Calculated properties

freestanding HfO2 membrane with (111) faces and 8 cation layers, derived from the monoclinic P21/c polymorph, surface oxygen replaced by fluorine (2 F per O), 4 O exchanged per side per 49 Å² by r²SCAN+rVV10 (remark: not checked against measurements) → average bond length in cation layer 1 from the surface (averaged over both surfaces) 2.084 Å, average bond length in cation layer 2 from the surface (averaged over both surfaces) 2.126 Å, average bond length in cation layer 3 from the surface (averaged over both surfaces) 2.124 Å, average bond length in cation layer 4 from the surface (averaged over both surfaces) 2.125 Å
a free-standing (001) film of 6 cation layers cut from polar orthorhombic (Pca21) ZrO2, polar axis c, with 1 × (O replaced by N on the positive face and O replaced by F on the negative face) per 27 Å² cell by r²SCAN+rVV10 (remark: not checked against measurements) → average nearest-neighbour bond length in cation plane 1 starting from the polarisation's positive face 2.084 Å, average nearest-neighbour bond length in cation plane 2 starting from the polarisation's positive face 2.146 Å, average nearest-neighbour bond length in cation plane 3 starting from the polarisation's positive face 2.150 Å, average nearest-neighbour bond length in cation plane 4 starting from the polarisation's positive face 2.149 Å, average nearest-neighbour bond length in cation plane 5 starting from the polarisation's positive face 2.149 Å, average nearest-neighbour bond length in cation plane 6 starting from the polarisation's positive face 2.101 Å
freestanding (001)-oriented Hf0.5Zr0.5O2 thin film 6 cation layers thick, cut from the ferroelectric orthorhombic Pca2_1 phase, polar c axis, alternating Hf and Zr planes, 1×2 supercell, 1 OH⁻ adsorbed on the positive surface and 1 H⁺ on the negative surface per 53 Å² cell by r²SCAN+rVV10 (remark: not checked against measurements) → average nearest-neighbour bond length in cation plane 1 starting from the polarisation's positive face 2.075 Å, average nearest-neighbour bond length in cation plane 2 starting from the polarisation's positive face 2.136 Å, average nearest-neighbour bond length in cation plane 3 starting from the polarisation's positive face 2.128 Å, average nearest-neighbour bond length in cation plane 4 starting from the polarisation's positive face 2.147 Å, average nearest-neighbour bond length in cation plane 5 starting from the polarisation's positive face 2.148 Å, average nearest-neighbour bond length in cation plane 6 starting from the polarisation's positive face 2.065 Å